PET-MAD-S 1.6 (machine-learned potential) run on monoclinic Hf4S5Se2Te (space group Cm) finished: ΔHf = -1.65 eV per atom
DFT-r2SCAN run on ZnCd3Ge2Si2O12 (space group P1) finished: ΔHf = -1.88 eV per atom
DFT (LDA) run on monoclinic TaSnSe4 (space group P2/m), 2D sheet, 1 layer (remark: doubtful: it includes the strain energy of another functional's geometry) finished: ΔHf = -0.46 eV per atom
PET-OMAD-S (machine-learned potential) run on monoclinic Sb4Se3Te3 (space group Cm) (remark: doubtful: it includes the strain energy of another functional's geometry) finished: ΔHf = -0.17 eV per atom
SevenNet-l3i5 (machine-learned potential) run on hexagonal AgCl (space group P6_3mc) finished: ΔHf = -0.48 eV per atom; vs measured: AgCl (Fm-3m): formation enthalpy = -127 kJ/mol (298.15 K)
DFT-PBE run on Pb6S5Se (space group C2/m) (remark: doubtful: it includes the strain energy of another functional's geometry) finished: ΔHf = -0.61 eV per atom
DFT-PBEsol run on HgInGaTe4 (space group I-4) finished: ΔHf = -0.26 eV per atom
DFT-PBEsol run on orthorhombic Ga2AlAs2Sb (space group Imm2) finished: ΔHf = -0.24 eV per atom
DFT (LDA) run on Ge4S2TeSe (space group Cm) (remark: doubtful: it includes the strain energy of another functional's geometry) finished: ΔHf = -0.21 eV per atom
PBE+D3(BJ)+SOC run on rhombohedral Bi2Se3, 2D sheet, 1 layer (remark: doubtful: it includes the strain energy of another functional's geometry) finished: ΔHf = -0.25 eV per atom
DFT-PBE run on SnGeSb2Te5 (space group Cm) (remark: doubtful: it includes the strain energy of another functional's geometry) finished: ΔHf = -0.09 eV per atom
MACE-MPA-0+D3(BJ) (machine-learned potential) run on SnGeSb4Te8 (space group Cm) finished: ΔHf = -0.16 eV per atom